First-principles data

Task: estimate the r2SCAN+rVV10//rev-vdW-DF2 result for the dissociation of adsorbed CH3CH(CH3)CH2C(CH3)CH3 into adsorbed CH3CH(CH3)CHC(CH3)CH3 and H on Ru(10-15) (remark: not checked against measurements).
Answer: Δ_rE for separately adsorbed species -0.71 eV